DFT results

r²SCAN+rVV10 gives the etch step (*O)3Si(OH) + H2O(g) → (*O)2Si(OH)2 + *OH (H2O breaking the Si-O back bond, with a neighbouring group of the surface as the proton's relay) on amorphous SiO2 slab terminated with OH at an areal density of 4.1 nm⁻² (at the Si that starts bonded to O at 1.59, O at 1.62, O at 1.64 and O at 1.65 Å, whose 1.65 Å bond breaks, 1.45 nm² cell) (remark: this method missed its lab check on barriers; a higher saddle may lie on the way; one patch of a glass that a learned potential made; one site of one small amorphous model; the surface is metastable, as it has a lower form) a reaction barrier measured from the adsorbed initial state of 1.48 eV, an ETS (relative to separated reactants) of 0.76 eV and a reverse barrier of 1.56 eV.
rev-vdW-DF2//r²SCAN+rVV10 predicts that the reaction Si-H* + HfCl4 → Si-Cl* + HfHCl3 on β-Si3N4(0001) with 6.0 Si-H and 6.0 NH per nm² (1.50 nm² cell) (remark: r2SCAN+rVV10 missed its lab check on barriers) has an energy barrier with respect to the adsorbed state of 1.56 eV and an apparent activation energy relative to the separated reactants of 0.99 eV.
r²SCAN+rVV10 gives the etch step (*Si)SiF3 + HCl(g) → *SiH + SiClF3(g) (HCl breaking the last Si-Si back bond; once the site has reacted with 2 F2) on F-terminated Si(111) (one F per surface Si atom) (1.15 nm² cell) (remark: this method missed its lab check on barriers; a lower path may exist; an adsorbed atom starts beneath the surface; other bonds change too) a reaction barrier measured from the adsorbed initial state of 1.57 eV, an ETS (relative to separated reactants) of 1.45 eV and an overall activation energy (maximum energy rise from any state to any later state, desorption included) of 1.57 eV.
r²SCAN+rVV10 predicts that the reaction SiH3CH3(g) → SiH2CH3* + H* (dissociative adsorption) at the two atoms of one dimer (bare Ge and bare Ge) on clean Ge(001)-2×1 (2.56 nm² cell) (remark: this method missed its lab check on barriers) has an activation energy with respect to the adsorbed reactant of 0.60 eV, a TS energy vs. separated reactants of 0.09 eV, a reverse barrier of 1.71 eV and an Ea,overall (largest energy increase from any state to a later one) of 0.60 eV.
RPBE//r²SCAN+rVV10 predicts that the reaction H* + H* → H2(g) (recombinative desorption) at two top atoms that surface each other across a trough (Ge-H and Ge-H) on H-covered Si(110) (1.25 nm² cell) (remark: r2SCAN+rVV10 missed its lab check on barriers) has an activation energy of 1.68 eV and a backward barrier from the adsorbed products of 0.26 eV.
RPBE//r²SCAN+rVV10 gives the ligand transfer F* + SiHCl(CH3)2 → H* + SiFCl(CH3)2, which hands H to a top Hf atom (originally bonded to 5 F and 1 O) on amorphous HfO2 with 6.7×10¹⁴ F atoms/cm² (1.19 nm² cell) (remark: r2SCAN+rVV10 missed its lab check on barriers; a higher saddle may lie on the way; one patch of a glass that a learned potential made; the barrier may be largely the molecule's release from another site; the surface is metastable, as it has a lower form; this method's largest rise lies between other states) a reaction barrier with respect to the adsorbed reactant of 0.95 eV, an ETS relative to the separated reactants of 1.10 eV, a backward barrier from the adsorbed product state of -0.12 eV and an overall energy barrier, desorption included (largest energy rise from any state to any later state) of 1.22 eV.